1. ZrSi₂ (Cmcm), suspended 0.42 nm diameter [100]-oriented nanowire, 3-atom ZrSi₂ repeat unit, axial transport at 300 K: DFT-r2SCAN (remark: not checked against measurements; magnetic here, unlike the bulk, perhaps spuriously; another spin state competes) ballistic Landauer conductance 1.42 G₀, ballistic conductance per unit cross-sectional area 0.807 ×10¹⁵ S/m², conductance per unit cross section relative to bulk in the ballistic limit 2.43, electrical conductivity normalized to the bulk value for the same constant relaxation time 1.81, percentage of ballistic conductance carried by majority-spin electrons 65 %
2. Pd₂Al₃ (P3̄m1), suspended 0.63 nm diameter [0001]-oriented nanowire, 10-atom Al₆Pd₄ repeat unit, axial transport at 300 K: PBEsol on rescaled r²SCAN geometries (remark: not checked against measurements) G_ball (ΔE_F = -0.2 eV) 4.07 G₀, G_ball (ΔE_F = -0.1 eV) 0.785 G₀, G_ball (ΔE_F = +0.1 eV) 0.219 G₀, G_ball (ΔE_F = +0.2 eV) 0.934 G₀
3. Re (P63/mmc), free-standing 1.05 nm diameter [10-10] nanowire, 28 atoms per repeat, 300 K, current along the wire: PBEsol + non-self-consistent spin-orbit coupling on rescaled r²SCAN geometries (remark: not checked against measurements; functionals differ widely on its moments) G_ball (ΔE_F = -0.2 eV) 3.77 G₀, G_ball (ΔE_F = -0.1 eV) 4.77 G₀, G_ball (ΔE_F = +0.1 eV) 5.90 G₀, G_ball (ΔE_F = +0.2 eV) 5.15 G₀
4. HfSi2 (Cmcm), free-standing 0.82 nm diameter [001] nanowire, 12 atoms per repeat, as Hf4Si8, 300 K, current along the wire: DFT-r2SCAN (remark: not checked against measurements; magnetic here, unlike the bulk, perhaps spuriously; functionals differ widely on its moments; another spin state competes) ballistic Landauer conductance 2.99 G₀, ballistic conductance per unit cross-sectional area 0.434 ×10¹⁵ S/m², conductance per unit cross section relative to bulk in the ballistic limit 1.04, electrical conductivity normalized to the bulk value for the same constant relaxation time 0.643, percentage of ballistic conductance carried by majority-spin electrons 60 %